First-principles data

r2SCAN gives an O atom (bonded to 3 In; 2.93 Å from the defect) at an O vacancy holding one H (charge +1; as H on metal; the missing O was bonded to 3 In and 1 Zn; nearest metals In at 2.1 Å, In at 2.3 Å, Zn at 2.4 Å, In at 2.7 Å and Zn at 3.1 Å) in amorphous In-Ga-Zn oxide (In:Ga:Zn = 4:2:3) (remark: not checked against measurements; a learned potential made the glass; without the cell's charged background, about 0.2 eV higher per unit of positive charge; with the core hole its sign may differ) an initial-state O 1s binding energy relative to the average for oxygen in the defect-free film of -0.15 eV and a defect-induced initial-state shift in the O 1s binding energy of the same atom of 0.01 eV.

rev-vdW-DF2 gives an antiparallel bilayer of SnSe2 on GaSe sliding from AbbA BaC to AbbA CbA stacking (sites lettered from the bottom, anions in capitals, strained to a common lattice) (remark: not checked against measurements) a lattice parameter a of 3.809 Å, an electrostatic potential step change (top − bottom, in vacuum) of 9.9 mV and a switchable vertical polarization in 2D (half the absolute difference in areal dipole density between the two states) of 0.044 pC/m.

PBE0-D3(BJ)//ωB97X-D3(BJ) gives the gas-phase protolysis MoH2Cp2 + CH3OH → MoH2(CH3O)Cp + CpH (remark: the same calculation in ωB97M-V missed its lab check on activation energies) a ΔH‡ (298 K, singlet path, vs. separated reactants) of 153.4 kJ/mol.

DD-RSH-CAM gives Ag on the Al site (AgAl) in ordered In0.125Al0.875N (Cm) (an ordered alloy, on the 2a site with 4 N neighbours at a mean 1.91 Å) (remark: this charge state isn't settled) an Ag–N nearest-neighbour bond length for charge +2 of 2.31 Å, a displacement of Ag from the lattice site in charge state +2 of 0.73 Å, an Ag–N nearest-neighbour bond length for charge +1 of 2.19 Å, a displacement of Ag from the lattice site in charge state +1 of 0.02 Å, an Ag–N nearest-neighbour bond length for charge 0 of 2.15 Å and a displacement of Ag from the lattice site in charge state 0 of 0.05 Å.

rev-vdW-DF2 predicts that the reaction Mo(N(CH3)2)4* → Mo(N(CH3)2)3* + N(CH3)2* on Mo(110) precovered with 4.6 NH per nm² (1.75 nm² cell) (remark: this method missed its lab check on clean surfaces' barriers) has an Ea from the adsorbed reactant of 0.02 eV, an Ea,app (from the gas-phase reactant) of -2.89 eV and a difference in gas-referenced transition-state energy between the covered and clean surfaces (covered − clean) of 1.06 eV.

a mean-field microkinetic model on rev-vdW-DF2 (worse than guessing on published processes) gives thermal ABC-type ALD of RhAl (A = Rh(CH2CHCH2)3, B = Al(CH3)2Cl, C = H2) on Al/Rh-terminated RhAl(110) (doses: 10 Pa for 2 s then 100 Pa for 10 s then 100 Pa for 10 s, with 5 s purges) (remark: this model missed its lab check; the model has no sink for the precursor's carbon, so any that stays limits growth; no sign that the precursor is stable; the precursor may go on decomposing, so the real window may end far lower; the film may be impure; by-products leave only because the model's crowding weakens their binding) a top of the ALD temperature window over a 50 to 400 °C sweep of 375 °C.

HSE06 on r2SCAN geometries gives an O atom (bonded to 1 In, 1 Ga and 1 Zn; 3.66 Å from the defect) at an O vacancy (charge 0; the missing O was bonded to 1 In, 1 Ga and 2 Zn; nearest metals Ga at 1.6 Å, In at 1.7 Å, Zn at 2.4 Å, Zn at 2.5 Å and Zn at 3.5 Å) in non-crystalline In–Ga–Zn oxide with [In]:[Ga]:[Zn] = 4:1:1 (remark: such values missed their lab check; a learned potential made the glass) a C_Q (e²qQ/h) of ¹⁷O of 5.51 MHz.

r2SCAN gives P on In's site in zinc-blende InP (F-43m) (charge +2, Td symmetry) (remark: further local modes may be missing) an average distance between the defect P atom and 4 neighboring P atoms (64-site supercell, single k-point) of 2.266 Å and a total spin magnetic moment of 0 Bohr magnetons.

DD-RSH-CAM predicts that Ir on the Ga site (IrGa) in monoclinic Ga2O3 (on the 4i site with 6 O neighbours at a mean 2.00 Å) has an Ir–O nearest-neighbour bond length for charge 0 of 2.03 Å and a displacement of Ir from the lattice site in charge state 0 of 0.07 Å.

rev-vdW-DF2//r2SCAN+rVV10 predicts that the reaction H* + H* → H2(g) (recombinative desorption) at the two atoms of one dimer (Ge-H and Ge-H) on otherwise clean Ge (001)-2×1 surface with −3.0% in-plane lattice strain (2.41 nm² cell) (remark: r2SCAN+rVV10 missed its lab check on barriers; a higher saddle may lie on the way; other bonds change too; the surface rearranged as it relaxed) has a reaction barrier of 1.69 eV and a reverse reaction barrier relative to the adsorbed product state of 0.98 eV.

r2SCAN predicts that the Rh2Si-terminated MnP-type RhSi(101) / 4 atomic planes of hcp Ru(0001) / Rh2Si-terminated MnP-type RhSi(101) junction (listed from the bottom up, matched at 3:12:3 surface cells, strained by up to 2.8%, close-packed rows parallel, the two leads twinned) (remark: an idealized interface) has an interlayer spacing (between the Ru and the upper RhSi) of 2.43 Å, a shortest Ru–Si distance across the interface between Ru and the upper RhSi of 2.33 Å and a shortest Ru–Rh distance across the interface between Ru and the upper RhSi of 2.66 Å.

r2SCAN predicts that an O atom (bonded to 2 Ga and 1 Zn; 3.63 Å from the defect) at an O vacancy holding two H (charge +2; as one H on metal and a hydroxyl; the missing O was bonded to 1 In and 2 Ga; nearest metals Ga at 1.6 Å, Ga at 2.0 Å, In at 2.6 Å, Ga at 3.2 Å and Ga at 3.3 Å) in non-crystalline In–Ga–Zn oxide with [In]:[Ga]:[Zn] = 1:4:1 (remark: such values missed their lab check; a learned potential made the glass) has a C_Q (e²qQ/h) of ¹⁷O of 5.24 MHz and an EFG asymmetry parameter η of 0.23.